Simulation summary

Q: What does r²SCAN molecular dynamics give for the recoil ejection of Br from the surface of initially bare Ge(100), with buckled dimers (p(2×2)), then modified (added HBr: 4.7 per nm²) (kick along the outward normal to the Br atom, which has 1 Br-Ge bond to the surface and is outermost, 1.28 nm² cell at 0 K, one trajectory after a recoil of 3.991 eV)?
A: The Br height change z(18.39 fs) − z(0) is 0.55 Å, the Br height change z(38.19 fs) − z(0) is 1.05 Å, the Br height change z(60.19 fs) − z(0) is 1.51 Å, the Br height change z(90.99 fs) − z(0) is 2.00 Å and the Br height change z(132.79 fs) − z(0) is 2.52 Å.